- Y-Rh-Zn compound Y5Rh2Zn (I4/mcm, no. 140): DFT (r2SCAN) ΔHf -0.57 eV/atom
- Ca-Y-Zn compound Ca2Y2Zn3 (R-3m, no. 166): DFT (r2SCAN) (remark: metallic, and in good metals electrons carry most of the heat) ratio of bulk modulus to shear modulus 1.62, longitudinal sound velocity vL 4.09 km/s, transverse speed of sound 2.38 km/s, mean sound velocity vm 2.64 km/s, Debye temperature 265 K, minimum lattice thermal conductivity 0.56 W/m·K
- Ni-Cu-Al compound Ni2CuAl2 (C2/c, no. 15): DFT (r2SCAN) absorption cross section per unit volume of a small sphere in water from 400 to 700 nm 19 μm²/μm³, absorption cross section per unit volume of a small sphere in water from 700 to 1350 nm 4.6 μm²/μm³
- Ag-Sn-Bi compound Ag2SnBi (Pbcm, no. 57): r2SCAN+rVV10 partial DOS of Ag 4d states at EF per eV and Ag atom 0.056, partial DOS of Sn 5s states at EF per eV and Sn atom 0.064, partial DOS of Sn 5p states at EF per eV and Sn atom 0.52, partial DOS of Bi 6s states at EF per eV and Bi atom 0.025, partial DOS of Bi 6p states at EF per eV and Bi atom 0.52
- rubidium barium uranium selenide (Rb3Ba2USe6) (C2/m, no. 12): r2SCAN+rVV10 electron m* (∥ b) 3.7 m0, me* at 3° from a 10 m0, electron mass 3° off the ab-plane normal 12 m0
- Ba-Pt-Au-Al compound Ba2PtAuAl4 (Amm2, no. 38): DFT (r2SCAN) ΔHf -0.72 eV/atom
- gold tin germanide (Au5SnGe) (P4/mmm, no. 123): DFT (r2SCAN) interband contribution to ε2 at 0.5 eV 58, interband contribution to ε2 at 0.75 eV 52, interband contribution to ε2 at 1 eV 43, interband contribution to ε2 at 1.25 eV 32, interband contribution to ε2 at 1.5 eV 30, interband contribution to ε2 at 2 eV 21
- Ga2ZnPdIr2Zr3 (Amm2, no. 38): DFT (r2SCAN) worst-axis ρ0λ 37.9 ×10⁻¹⁶ Ω m²
- thallium uranium chloride (Tl2UCl6) (C2/m, no. 12): r2SCAN+U me* 29.00 m0
- potassium rhenium fluoride (KReF8) (P4/nmm, no. 129): DFT (r2SCAN) Re NQCC (absolute value) 1092 MHz, highest zero-field quadrupole resonance frequency of the Re nuclei 327 MHz
- MnSmTeO6 (Cc, no. 9): r2SCAN+U b-axis hole effective mass 3.6 m0, hole mass along an axis tilted 25° from [10−1] 3.9 m0, hole mass along an axis tilted 11° from [101] 15 m0
- Fe-Ni-Pt compound FeNi2Pt9 (P4/mmm, no. 123): DFT (r2SCAN) n(Fe 3d) per atom summed over filled states 6.4, band center ε_3d − EF of occupied Fe states -4.13 eV, n(Ni 3d) per atom summed over filled states 8.7, band center ε_3d − EF of occupied Ni states -1.95 eV, n(Pt 5d) per atom summed over filled states 9.0, band center ε_5d − EF of occupied Pt states -3.67 eV
- V-W-Mo compound VW2Mo (P4/mmm, no. 123): DFT (r2SCAN) ΔHf -0.08 eV/atom
- zinc arsenide (ZnAs2) (I4_122, no. 98): DFT (r2SCAN) bulk modulus 54 GPa; vs measured: ZnAs2 (P21/c): bulk modulus = 56 GPa
- yttrium platinum silicide (Y2PtSi) (Amm2, no. 38): DFT (r2SCAN) n(Y 4d) per atom summed over filled states 2.0, band center ε_4d − EF of occupied Y states -2.21 eV, n(Pt 5d) per atom summed over filled states 9.0, band center ε_5d − EF of occupied Pt states -3.52 eV, n(Si 3p) per atom summed over filled states 3.2, band center ε_3p − EF of occupied Si states -2.26 eV
- CaCrIn5 (P4/mmm): DFT (r2SCAN) n(Cr 3d) per atom summed over filled states 5.0, band center ε_3d − EF of occupied Cr states -1.92 eV, n(In 5s) per atom summed over filled states 1.2, band center ε_5s − EF of occupied In states -5.34 eV, n(In 5p) per atom summed over filled states 2.1, band center ε_5p − EF of occupied In states -2.79 eV
- Rb2SrMnF6 (Fm-3m): r2SCAN+U shifted to the HSE06 gap long-wavelength refractive index 1.46, ion-clamped dielectric constant 2.12, optical constant n at 589 nm 1.46, Abbe number Vd 87, E_onset (direct absorption, α = 1/μm) 7.32 eV, theoretical optical absorption onset relative to Eg 2.67 eV
- Y-Cu-Ga compound Y3Cu2Ga (P4/mmm, no. 123): DFT (r2SCAN) worst-axis ρ0λ 18.5 ×10⁻¹⁶ Ω m²
- Ca-Mg-Ag-Ga compound Ca2MgAg4Ga3 (P-4m2, no. 115): DFT (r2SCAN) n(Ag 4d) per atom summed over filled states 9.8, band center ε_4d − EF of occupied Ag states -5.34 eV, n(Ga 4s) per atom summed over filled states 1.5, band center ε_4s − EF of occupied Ga states -6.34 eV, n(Ga 4p) per atom summed over filled states 2.9, band center ε_4p − EF of occupied Ga states -2.35 eV
- dysprosium palladium germanide (DyPd2Ge2) (I4/mmm, no. 139): DFT (r2SCAN) n(Dy 5d) per atom summed over filled states 2.0, band center ε_5d − EF of occupied Dy states -2.54 eV, n(Pd 4d) per atom summed over filled states 9.3, band center ε_4d − EF of occupied Pd states -3.60 eV, n(Ge 4s) per atom summed over filled states 1.3, band center ε_4s − EF of occupied Ge states -9.38 eV
- rubidium cobalt bromide (Rb3Co2Br8) (R-3m, no. 166): r2SCAN+U+rVV10 on-site magnetic moment m_Co 2.49 Bohr magnetons
- Fe-Pd-Al compound FePd8Al2 (Immm, no. 71): DFT (r2SCAN) net magnetic moment μ 0.00 μB per atom
- Ni-Sn compound Ni2Sn5 (C2/c, no. 15): DFT (r2SCAN) partial DOS of Ni 3d states at EF per eV and Ni atom 0.40, partial DOS of Sn 5s states at EF per eV and Sn atom 0.084, partial DOS of Sn 5p states at EF per eV and Sn atom 0.28
- LaCuSn (F-43m): DFT (r2SCAN) absorption cross section per unit volume of a small sphere in water from 400 to 700 nm 13 μm²/μm³, absorption cross section per unit volume of a small sphere in water from 700 to 1350 nm 4.3 μm²/μm³
- lanthanum antimonide (LaSb2) (Cmce, no. 64): r2SCAN+rVV10 volume per atom 30.7 Å^3/atom
- silver bismuth chloride (Ag2BiCl6) (P4_2/mnm, no. 136): r2SCAN+rVV10 worst-axis ρ0λ 357 ×10⁻¹⁶ Ω m², transport spin polarization -95 %
- CrCoRh4Ga2 (P4/mmm): DFT (r2SCAN) ΔHf -0.44 eV/atom
- gold scandium oxide (Au2ScO4) (C2/c, no. 15): r2SCAN shifted to the HSE06 gap long-wavelength refractive index 2.79, ion-clamped dielectric constant 7.76, optical constant n at 589 nm 3.01, static electronic birefringence 0.143, birefringence at 589 nm 0.764, E_onset (direct absorption, α = 1/μm) 1.92 eV
- strontium lead tin selenide (Sr3Pb2SnSe6) (C2/m, no. 12): r2SCAN+rVV10 average Bader volume of Sr 19.4 Å^3, average Bader volume of Pb 25.9 Å^3, average Bader volume of Sn 24.7 Å^3, average Bader volume of Se 36.7 Å^3
- Pd5Pt2In2 (C2/m): DFT (r2SCAN) density of electronic states at εF 0.47 per eV per atom
- barium lead titanium oxide (Ba4PbTi3O12) (Im-3m, no. 229): DFT (r2SCAN) average Bader volume of Ba 21.0 Å^3, average Bader volume of Pb 12.4 Å^3, average Bader volume of Ti 7.0 Å^3, average Bader volume of O 12.6 Å^3
- Ni7GaSb2As2 (I4/mmm): DFT (r2SCAN) n(Ni 3d) per atom summed over filled states 8.9, band center ε_3d − EF of occupied Ni states -2.04 eV, n(Ga 4s) per atom summed over filled states 1.3, band center ε_4s − EF of occupied Ga states -7.55 eV, n(Ga 4p) per atom summed over filled states 2.6, band center ε_4p − EF of occupied Ga states -4.07 eV